DFT results

## amorphous InGaO_x (In/Ga = 1/5), Ga atom (bonded to 4 O at 1.77 to 1.86 Å), defect-free quenched configuration #6
HSE06 on r²SCAN geometries results
remark: such values missed their lab check; a learned potential made the glass
⁷¹Ga C_Q: -15.9 MHz

## amorphous Ga2O3, Ga atom (bonded to 4 O at 1.82 to 1.91 Å), defect-free, quenched sample 8
HSE06 on r²SCAN geometries results
remark: such values missed their lab check; a learned potential made the glass
⁷¹Ga C_Q: 26.1 MHz

## amorphous GaZnO_x (Ga/Zn = 2/1), Ga atom (bonded to 4 O; 3.73 Å from the defect) at an O vacancy (charge 0; the missing O was bonded to 2 Ga and 1 Zn; nearest metals Ga at 1.4 Å, Ga at 1.6 Å, Zn at 2.4 Å, Ga at 3.1 Å and Ga at 3.3 Å)
DFT (r2SCAN) results
remark: such values missed their lab check; a learned potential made the glass
⁷¹Ga C_Q: 21.8 MHz
asymmetry parameter η of the electric field gradient tensor: 0.83

## amorphous GaZnO_x (Ga/Zn = 5/1), Ga atom (bonded to 4 O; 2.41 Å from the defect) at interstitial H (charge +1; as a hydroxyl; nearest metals Ga at 2.4 Å, Ga at 2.5 Å, Ga at 2.9 Å, Ga at 3.1 Å and Zn at 3.3 Å)
HSE06 on r²SCAN geometries results
remark: such values missed their lab check; a learned potential made the glass
⁷¹Ga C_Q: -21.8 MHz